Relaxed structures from a DFT study of interstitial O near the interface of SiO2 on the polar faces of 4H-SiC

They can include metastable forms and reference structures, such as a clean host or a free molecule. Learned potentials proposed many of the starting structures, and made any amorphous part.

A periodic cell (C182H16O127Si240), relaxed in HSE06:
565
Lattice="10.6704 11.089 0 -11.524 11.089 0 -0.8096 0.6209 25.9901" pbc="T T T"
C 4.06 4.636 0.501
C 3.632 15.722 0.509
C 3.169 7.629 0.627
C -6.591 12.723 0.639
C 2.74 18.711 0.63
C 0.969 5.301 0.72
C -4.94 6.86 0.704
C 6.155 6.866 0.702
C -2.82 9.027 0.704
C 8.271 9.031 0.706
C -3.557 12.132 0.728
C 7.534 12.136 0.738
C 4.507 12.723 0.658
C 0.542 16.388 0.731
C 1.883 2.38 0.751
C -1.089 3.051 0.79
C -1.913 6.066 0.811
C 0.184 8.289 0.811
C -5.79 9.813 0.774
C 5.305 9.819 0.789
C -8.782 10.559 0.753
C 2.319 10.561 0.768
C -0.67 11.199 0.773
C 10.42 11.201 0.767
C 1.46 13.47 0.772
C -1.508 14.14 0.796
C -4.49 14.981 0.771
C 6.603 14.978 0.786
C -2.34 17.157 0.807
C -0.248 19.377 0.805
Si 2.752 5.857 1.163
Si -7.9 13.988 1.221
Si 3.2 13.987 1.242
Si 2.324 16.94 1.176
Si -6.22 8.083 1.328
Si 4.875 8.088 1.335
Si 1.896 8.819 1.349
Si -4.061 10.322 1.265
Si 7.033 10.327 1.278
Si -7.063 11.04 1.346
Si -4.925 13.264 1.336
Si -5.787 16.222 1.286
Si 5.308 16.217 1.298
Si 1.464 19.906 1.339
Si 0.601 3.578 1.376
Si -2.362 4.319 1.396
Si -0.226 6.583 1.439
Si -3.243 7.319 1.352
Si -1.114 9.498 1.382
Si 4.034 11.044 1.37
Si -10.069 11.75 1.372
Si 1.034 11.75 1.39
Si 6.169 13.264 1.36
Si 0.18 14.668 1.395
Si -2.786 15.411 1.388
Si -0.654 17.673 1.441
Si -3.671 18.411 1.351
Si -1.545 20.589 1.38
Si -1.889 12.451 1.498
Si 9.204 12.454 1.502
C 2.75 5.852 3.108
C -7.908 13.991 3.142
C 2.323 16.931 3.127
C 0.61 3.607 3.248
C -3.221 7.318 3.234
C -6.217 8.067 3.208
C 4.878 8.073 3.218
C 1.906 8.807 3.235
C -4.059 10.308 3.18
C 7.034 10.312 3.196
C -7.062 11.031 3.221
C 4.036 11.036 3.248
C -10.061 11.755 3.247
C -4.925 13.24 3.217
C 6.167 13.239 3.243
C 3.194 13.987 3.168
C -5.795 16.206 3.182
C 5.3 16.199 3.198
C -3.648 18.409 3.234
C 1.473 19.892 3.223
C -2.364 4.356 3.266
C -0.222 6.571 3.291
C -1.097 9.52 3.262
C 1.043 11.756 3.267
C -1.917 12.473 3.329
C 9.174 12.476 3.335
C 0.193 14.697 3.271
C -2.787 15.451 3.256
C -0.649 17.661 3.293
C -1.526 20.61 3.261
Si 2.327 4.139 3.783
Si 4.447 6.341 3.817
Si 1.497 7.074 3.849
Si -4.506 8.571 3.83
Si 6.591 8.572 3.837
Si -7.493 9.296 3.839
Si -5.349 11.514 3.832
Si -8.344 12.264 3.823
Si -6.211 14.481 3.809
Si 4.883 14.475 3.846
Si 1.915 15.214 3.825
Si 4.021 17.428 3.822
Si 0.211 1.896 3.915
Si -0.655 4.843 3.889
Si -3.661 5.594 3.855
Si -1.516 7.803 3.889
Si 3.607 9.307 3.868
Si 0.619 10.026 3.883
Si -2.371 10.749 3.896
Si 8.726 10.751 3.901
Si 5.745 11.517 3.865
Si 2.759 12.267 3.861
Si -0.215 12.983 3.924
Si -3.216 13.725 3.867
Si 7.871 13.722 3.893
Si -1.079 15.934 3.893
Si -4.087 16.684 3.85
Si 1.069 18.161 3.85
Si -1.944 18.894 3.89
Si 0.191 21.115 3.875
C 2.316 4.154 5.67
C -3.656 5.596 5.746
C 4.453 6.341 5.723
C 1.493 7.078 5.744
C -4.508 8.566 5.731
C 6.59 8.564 5.736
C -7.494 9.282 5.722
C -5.349 11.502 5.717
C -8.343 12.26 5.713
C -3.207 13.727 5.738
C -6.209 14.475 5.698
C 4.887 14.468 5.745
C 1.918 15.214 5.735
C -4.083 16.684 5.743
C 4.027 17.43 5.726
C 1.066 18.162 5.746
C 0.204 1.899 5.79
C -0.658 4.85 5.767
C -1.513 7.808 5.77
C 3.609 9.303 5.761
C 0.622 10.03 5.776
C -2.374 10.754 5.777
C 8.726 10.755 5.78
C 5.745 11.504 5.755
C 2.759 12.261 5.761
C -0.224 12.985 5.796
C 7.872 13.72 5.772
C -1.081 15.94 5.772
C -1.94 18.897 5.771
C 0.197 21.12 5.771
Si -7.065 10.998 6.308
Si -4.912 13.234 6.3
Si -7.946 14.016 6.267
Si 0.64 3.633 6.372
Si -2.37 4.361 6.372
Si 2.76 5.846 6.373
Si -0.215 6.578 6.369
Si -3.233 7.328 6.36
Si -6.212 8.064 6.363
Si 4.886 8.064 6.37
Si 1.908 8.798 6.39
Si -1.086 9.531 6.398
Si -4.083 10.279 6.388
Si 7.017 10.276 6.396
Si 4.039 11.024 6.391
Si -10.034 11.761 6.396
Si 1.057 11.756 6.404
Si -1.943 12.484 6.381
Si 9.156 12.484 6.386
Si 6.161 13.225 6.378
Si 3.188 13.981 6.387
Si 0.214 14.717 6.38
Si -2.796 15.45 6.37
Si -5.797 16.194 6.353
Si 5.303 16.199 6.359
Si 2.337 16.933 6.381
Si -0.643 17.668 6.371
Si -3.66 18.415 6.363
Si 1.482 19.887 6.384
Si -1.511 20.622 6.399
C -7.956 14.023 8.102
C -2.363 4.358 8.249
C -0.21 6.583 8.244
C -3.235 7.336 8.236
C -7.059 10.99 8.186
C -4.913 13.218 8.168
C -5.799 16.189 8.246
C 5.302 16.202 8.241
C -0.637 17.672 8.247
C -3.662 18.418 8.239
C 0.652 3.63 8.255
C 2.761 5.838 8.277
C -6.21 8.069 8.262
C 4.889 8.058 8.265
C -9.182 8.805 8.278
C 1.91 8.796 8.279
C -1.086 9.537 8.282
C -4.084 10.284 8.286
C 7.018 10.278 8.286
C 4.038 11.019 8.286
C -10.028 11.765 8.294
C 1.054 11.759 8.292
C -1.951 12.481 8.256
C 9.159 12.48 8.257
C 6.159 13.214 8.258
C 3.19 13.974 8.284
C 0.219 14.717 8.257
C -2.798 15.44 8.251
C 2.335 16.932 8.278
C -1.506 20.627 8.283
Si -6.661 12.759 8.527
Si -1.047 3.107 8.848
Si -1.932 6.117 8.823
Si -1.484 14.194 8.849
Si -4.542 14.929 8.838
Si 6.569 14.947 8.833
Si -2.361 17.198 8.826
Si 1.055 5.346 8.912
Si -4.932 6.834 8.886
Si -7.906 7.568 8.915
Si 3.19 7.559 8.916
Si 0.2 8.301 8.9
Si -2.801 9.048 8.903
Si -5.792 9.795 8.913
Si 5.312 9.779 8.921
Si -8.742 10.536 8.913
Si 2.335 10.521 8.914
Si -11.747 11.27 8.911
Si -0.664 11.268 8.907
Si -3.659 12.012 8.911
Si 7.455 12.006 8.915
Si 4.46 12.739 8.938
Si -9.581 13.502 8.915
Si 1.486 13.49 8.922
Si -7.497 15.669 8.906
Si 3.61 15.697 8.915
Si 0.629 16.436 8.909
Si -5.36 17.91 8.892
Si -0.221 19.393 8.9
Si -3.222 20.133 8.903
O -6.986 13.024 10.055
C -1.035 3.093 10.709
C -1.933 6.122 10.67
C -1.469 14.181 10.71
C -4.551 14.903 10.701
C 6.561 14.935 10.682
C -2.362 17.199 10.675
C 1.052 5.343 10.823
C -4.93 6.83 10.783
C -7.901 7.567 10.821
C 3.195 7.56 10.823
C 0.195 8.295 10.789
C -2.803 9.049 10.798
C -5.796 9.793 10.835
C 5.314 9.778 10.824
C -8.737 10.536 10.818
C 2.332 10.522 10.8
C -11.748 11.276 10.803
C -0.666 11.274 10.798
C -3.652 12.021 10.838
C 7.46 12.009 10.823
C 1.485 13.498 10.826
C -7.493 15.67 10.848
C 3.615 15.696 10.819
C 0.629 16.431 10.815
C -5.357 17.905 10.789
C -0.224 19.386 10.79
C -3.222 20.13 10.796
C 4.459 12.736 10.864
C -9.587 13.511 10.855
Si -2.359 4.353 11.089
Si -2.796 15.432 11.104
Si -5.323 5.091 11.385
Si -0.256 6.561 11.398
Si -3.214 7.3 11.386
Si -9.191 8.801 11.425
Si 1.9 8.797 11.416
Si -1.082 9.543 11.394
Si -4.08 10.284 11.446
Si 7.025 10.276 11.437
Si -10.03 11.775 11.42
Si 1.05 11.763 11.404
C -6.628 12.727 11.368
Si 6.185 13.251 11.447
Si -5.76 16.164 11.402
Si -0.68 17.65 11.393
Si -3.641 18.382 11.387
Si -1.503 20.633 11.394
Si -1.501 1.424 11.453
Si 0.61 3.623 11.468
Si 2.763 5.836 11.467
Si -6.195 8.057 11.466
Si 4.903 8.053 11.464
Si 4.027 10.995 11.477
Si -1.931 12.515 11.457
Si 3.179 13.988 11.496
Si 0.181 14.71 11.453
Si 2.341 16.93 11.45
Si -7.078 10.935 11.638
Si -4.855 13.262 11.608
Si -7.954 14.024 11.695
C -2.357 4.337 12.812
C -2.786 15.414 12.83
C -5.278 5.077 13.264
C -0.286 6.532 13.298
C -3.196 7.267 13.28
C -9.215 8.792 13.304
C 1.88 8.8 13.288
C -1.078 9.557 13.263
C -4.076 10.278 13.337
C 7.023 10.276 13.325
C -10.034 11.769 13.284
C 1.055 11.767 13.26
C -5.706 16.162 13.291
C -0.708 17.622 13.29
C -3.62 18.354 13.281
C -1.503 20.646 13.262
C -1.511 1.449 13.429
C 0.558 3.629 13.426
C 2.776 5.862 13.378
C -6.179 8.048 13.413
C 4.92 8.052 13.405
C 4.025 10.979 13.399
C -1.932 12.54 13.437
C 6.198 13.263 13.377
C 0.142 14.716 13.402
C 2.36 16.943 13.353
C -7.081 10.939 13.528
C -4.863 13.27 13.518
C 3.16 14.008 13.457
C -7.977 14.052 13.63
Si -0.907 4.793 13.846
Si -3.459 5.433 13.786
Si -1.502 7.813 13.845
Si -1.319 15.888 13.84
Si -3.878 16.525 13.801
Si -1.925 18.903 13.842
Si -2.739 2.88 13.869
Si -6.541 6.289 13.92
Si 4.55 6.299 13.933
Si 1.418 7.082 13.899
Si -10.477 10.043 13.891
Si 0.621 10.049 13.881
Si -2.362 10.772 13.933
Si 8.731 10.772 13.927
Si -3.137 13.977 13.937
Si 0.996 18.154 13.894
Si 0.224 1.872 14.003
Si -4.433 8.519 13.961
Si 6.666 8.523 13.957
Si 3.557 9.216 14.029
Si -5.34 11.499 14.038
Si 5.747 11.516 13.963
Si -8.368 12.236 14.039
Si 2.739 12.234 13.957
Si -0.193 12.963 13.987
Si -6.168 14.516 14.046
Si 4.926 14.5 13.955
Si 1.824 15.282 14.036
Si 2.213 4.222 14.117
Si -7.546 9.187 14.088
C -2.383 4.406 15.128
C -2.762 15.522 15.15
H 1.252 7.174 15.344
H 0.841 18.21 15.343
O -6.316 6.147 15.549
O -1.561 7.941 15.475
O -10.445 10.199 15.537
O 0.67 10.222 15.525
O -1.983 19.03 15.472
O 4.779 6.183 15.565
O -4.109 8.554 15.591
O 6.993 8.556 15.587
O 3.322 8.949 15.647
O -2.361 10.506 15.563
O 8.735 10.507 15.557
O -5.445 11.473 15.648
O 5.639 11.533 15.58
O 2.529 12.117 15.586
O 0.006 12.755 15.647
O 5.089 14.711 15.585
O 0.411 1.644 15.664
O 1.885 4.551 15.708
O -7.793 8.882 15.689
O -8.593 12.09 15.661
O -5.969 14.762 15.664
O 1.565 15.568 15.652
Si -2.615 8.996 16.126
Si -3.036 20.086 16.124
H -2.404 4.447 16.213
Si -10.029 11.611 16.247
Si 1.103 11.64 16.213
H -2.761 15.583 16.234
Si 4.751 15.99 16.516
Si -6.361 16.046 16.562
H -0.713 1.774 17.087
Si 2.356 5.175 17.131
O 2.414 6.787 17.116
Si 3.068 8.271 17.113
Si 5.786 11.843 17.144
H -1.12 12.885 17.094
Si 1.966 16.198 17.097
O 2.002 17.812 17.128
Si -8.035 8.216 17.156
Si -5.302 11.826 17.199
O -4.072 12.855 17.345
O 7.015 12.868 17.329
O 3.447 15.635 17.399
O -7.688 15.684 17.405
O -4.84 5.275 17.652
O -2.368 8.938 17.695
O 4.452 12.556 17.739
O -5.301 16.424 17.713
O -2.781 20.027 17.692
O -6.574 8.178 17.834
O 4.526 8.198 17.79
O -9.917 11.467 17.846
O 1.215 11.516 17.815
O -6.636 12.556 17.768
O -1.089 1.556 17.949
O -5.037 10.406 17.939
O 6.056 10.414 17.87
O -1.499 12.668 17.954
O -9.03 9.077 18.098
O 2.086 9.136 18.062
O 1.069 15.64 18.32
O 1.486 4.626 18.377
Si 8.171 13.25 18.389
Si -2.916 13.258 18.395
O -2.394 3.782 18.517
O -2.836 14.88 18.517
Si 5.562 9.078 18.642
O -2.16 6.481 18.719
Si -5.538 9.059 18.688
O -2.599 17.571 18.726
Si -2.719 7.987 18.946
Si 1.472 10.348 18.937
Si -3.153 19.08 18.942
Si -9.639 10.302 18.963
O -4.328 8.067 19.082
Si 4.123 13.305 19.142
O -4.761 19.17 19.05
Si -5.232 5.038 19.247
Si -6.989 13.312 19.16
O -8.551 13.701 19.275
O 2.562 13.683 19.292
Si -5.671 16.142 19.302
O -6.069 14.586 19.434
O 5.048 14.574 19.415
Si -2.415 5.075 19.492
Si -2.847 16.166 19.502
Si 1.875 3.717 19.673
H -6.284 5.932 19.717
O 0.063 10.039 19.652
Si 1.452 14.785 19.655
O -0.375 21.087 19.679
O 7.743 12.549 19.783
O -3.341 12.557 19.789
H -6.716 17.027 19.808
O -6.266 9.541 20.031
O 4.838 9.555 19.99
O -3.892 5.231 20.134
O 0.521 3.009 20.207
O -8.608 10.659 20.181
O 2.5 10.686 20.164
O 0.1 14.085 20.203
O -4.314 16.316 20.168
O -2.046 8.602 20.263
O 4.544 12.25 20.279
O -6.589 12.253 20.302
O -2.502 19.686 20.275
O -1.74 15.937 20.648
O -1.326 4.853 20.656
Si -7.061 10.766 20.693
Si 4.05 10.773 20.671
Si -1.004 9.697 20.814
Si -1.454 20.772 20.835
O 2.437 4.645 20.905
O 2.002 15.747 20.868
Si -0.526 3.602 21.303
O -1.847 10.982 21.318
O 9.236 10.978 21.324
Si -2.847 12.256 21.288
Si 8.238 12.255 21.285
Si -0.942 14.687 21.3
O -1.568 2.463 21.741
O -1.984 13.553 21.749
O 1.05 6.696 21.764
O 0.629 17.789 21.76
O -0.232 9.018 22.065
O -0.686 20.096 22.09
Si 1.646 5.247 22.189
O -6.59 10.692 22.242
O 4.511 10.686 22.221
O -4.174 12.024 22.206
O 6.914 12.03 22.208
Si 1.23 16.337 22.171
O 0.4 4.223 22.5
O -0.011 15.31 22.49
Si 0.195 7.64 22.762
Si -0.234 18.716 22.767
Si -5.47 11.535 23.07
Si 5.617 11.53 23.067
O -1.128 6.801 23.22
O -1.549 17.866 23.217
O 2.522 5.511 23.523
O 2.113 16.586 23.504
O -6.284 12.677 23.841
O 4.792 12.658 23.845
O 1.146 7.931 24.045
O -2.271 4.465 24.119
O -2.69 15.547 24.122
O 0.718 18.996 24.051
O -7.423 14.793 24.223
O 3.693 14.79 24.24
O -1.348 2.034 24.331
O -6.02 5.994 24.32
O -7.164 8.183 24.281
O 3.934 8.188 24.275
O -4.424 8.252 24.292
O -8.728 10.108 24.335
O 2.388 10.125 24.346
O -4.928 10.658 24.301
O 6.161 10.652 24.297
O 0.003 11.242 24.348
O -11.103 11.258 24.339
O -1.75 13.123 24.337
O -6.451 17.086 24.317
O -4.848 19.338 24.293
O -2.817 21.468 24.35
O -2.384 10.38 24.351
O -8.89 12.662 24.362
O 2.196 12.678 24.384
Si -1.511 5.88 24.484
Si -1.931 16.961 24.489
Si -7.848 16.268 24.611
Si 3.254 16.264 24.612
Si -7.446 13.297 24.747
Si -5.779 7.515 24.829
Si 5.316 7.519 24.826
Si -8.661 8.557 24.772
Si 2.441 8.57 24.77
Si -3.78 9.675 24.841
Si 7.311 9.676 24.843
Si 3.651 13.295 24.764
Si -9.602 11.32 24.902
Si 1.501 11.325 24.918
Si -1.46 11.627 24.902
Si 9.626 11.632 24.897
Si -2.308 3.124 25.06
Si -2.717 14.209 25.063
O -0.103 5.67 25.3
O -4.062 13.225 25.345
O -0.526 16.751 25.311
O -2.547 6.764 25.369
O 7.014 13.233 25.352
O -2.967 17.855 25.366
H 0.988 3.009 25.647
H -0.644 8.865 25.707
H -6.626 10.439 25.672
H 4.465 10.453 25.687
H 0.569 14.1 25.668
H -5.265 15.595 25.667
H 5.823 15.584 25.682
H -1.085 19.95 25.701
